formula & symmetry & system & method & remark & defect formation enthalpy ΔHf [eV] \\
\hline
ordered GaP₀.₅Sb₀.₅ & P4̄m2, No. 115 & neutral gallium antisite on the antimony site, 32-atom supercell at +1% equibiaxial strain parallel to (001), pure elements as reservoirs & PET-OMAD-S (machine-learned potential) & - & 1.18 \\
Ti8C5 & R-3m & neutral Ti vacancy (3-fold site), 26-atom cell, C-rich & LDA & doubtful: it includes the strain energy of another functional's geometry & 3.67 \\
SnZnSeTe & R3m, No. 160 & neutral tellurium antisite on the tin site, relative to the pure elements, supercell of 28 atoms & r2SCAN+rVV10 & doubtful: it includes the strain energy of another functional's geometry & 1.33 \\
ZrNbN₂ & P3m1, No. 156 & neutral zirconium antisite on the niobium site, relative to the pure elements, supercell of 36 atoms & PBEsol & - & -1.08 \\
ordered Ba₀.₅Sr₀.₅TiO₃ & P4mm, No. 99 & neutral titanium vacancy (site 1 of 2), relative to the pure elements, supercell of 30 atoms & PW91 & doubtful: it includes the strain energy of another functional's geometry & 14.57 \\
Ti2P & P-62m & neutral Ti-on-P antisite (site 1 of 2), 27-atom cell, P-rich & PBEsol & doubtful: it includes the strain energy of another functional's geometry & 6.07 \\
ordered Ga₁.₅Al₀.₅O₃ & Cm, No. 8 & neutral aluminum vacancy, relative to the pure elements, supercell of 40 atoms & PET-OMat-S (machine-learned potential) & - & 11.86 \\
CoNiSi4 & P4/mmm & neutral Co vacancy, under -2% of biaxial strain in the (001) plane, 24-atom cell, from the pure elements & MACE-MPA-0 (machine-learned potential) & - & 2.80 \\
LiHg3 & P63/mmc & neutral Li vacancy, 24-atom cell, Hg-rich & PET-OMat-S (machine-learned potential) & - & 0.15 \\
ordered Mg₀.₁₂₅Zn₀.₈₇₅O & Pm, No. 6 & neutral oxygen vacancy (site 3 of 8), relative to the pure elements, supercell of 32 atoms & MACE-MPA-0 (machine-learned potential) & - & 4.37 \\
IrRhAl4 & I4/mmm & neutral N interstitial, 24-atom cell, from the pure elements & LDA & doubtful: it includes the strain energy of another functional's geometry & -1.79 \\
orthorhombic perovskite strontium hafnate & Pnma, No. 62 & neutral strontium vacancy, relative to the pure elements, supercell of 40 atoms & SevenNet-0+D3(BJ) (machine-learned potential) & - & 8.63 \\
Ta2NbWAl12 & Pmmm & neutral Ta vacancy, 32-atom cell, from the pure elements & PET-OMat-S (machine-learned potential) & - & 2.03 \\
InGaNAs & P3m1, No. 156 & neutral nitrogen vacancy, relative to the pure elements, supercell of 36 atoms & PBEsol & - & -2.48 \\
Ga₂NAs & P3m1, No. 156 & neutral arsenic self-interstitial, relative to the pure elements, supercell of 32 atoms & PBE & - & 2.80 \\
TaMo₃S₆Se₂ & Imm2, No. 44 & neutral selenium vacancy, relative to the pure elements, supercell of 24 atoms & PBE+D3(BJ) & - & 3.00 \\